Computed values

SiMe3(NHSiMe3) adsorbed on a free monolayer of h-BN, coverage 0.74 per nm², intact | HSE06-D3//r2SCAN+rVV10 (remark: not checked against measurements) | adsorption energy (negative if bound): -0.58 eV
acetone adsorbed on α-cristobalite SiO2(101) with 4.9 single silanols per nm², coverage 0.61 per nm², intact | rev-vdW-DF2//r2SCAN+rVV10 (remark: the same calculation in r2SCAN+rVV10 missed its lab check) | adsorption energy (negative if bound): -0.77 eV
RuO₃/Ru(0001) | optB88-vdW//rev-vdW-DF2 (remark: the same calculation in rev-vdW-DF2 missed its lab check) | adsorption energy (negative if bound): -4.88 eV | formation energy (against Ru(s), H2O(g) and H2(g)): 0.88 eV
MoF₅/Mo(111) | r2SCAN+rVV10//rev-vdW-DF2 (remark: the same calculation in rev-vdW-DF2 missed its lab check; some starts fell apart, so it may be short-lived) | adsorption energy (negative if bound): -5.63 eV | formation energy (against Mo(s), HF(g) and H2(g)): -6.48 eV
ZnEt2 adsorbed on bare Si0.5Ge0.5(100), with buckled dimers (p(2×2)), 0.82 intact molecules per nm² | HSE06-D3//r2SCAN+rVV10 (remark: the same calculation in r2SCAN+rVV10 missed its lab check; one random arrangement of the alloy; at best metastable, as a reacted form is lower in r2SCAN+rVV10) | adsorption energy (negative if bound): -0.95 eV
BF₃ adsorbate on the clean (110) surface of tantalum, 0.81 intact molecules per nm² | rev-vdW-DF2 (remark: the same calculation in r2SCAN+rVV10 missed its lab check) | adsorption energy (negative if bound): -0.75 eV
SiH₂Cl₂ adsorbed on TiN(111) terminated by a complete O layer on the sites of the next N layer, 1.08 intact molecules per nm² | rev-vdW-DF2 (remark: not checked against measurements; an idealized termination) | adsorption energy (negative if bound): -0.31 eV
InMe3 adsorbed on hydroxylated monoclinic HfO2(-111), with 2.3 terminal OH, 2.3 bridging OH and 2.3 H2O per nm², 0.76 intact molecules per nm² | ωB97M-V//r2SCAN+rVV10 (remark: not checked against measurements; a bond of the surface opens) | adsorption energy (negative if bound): -1.15 eV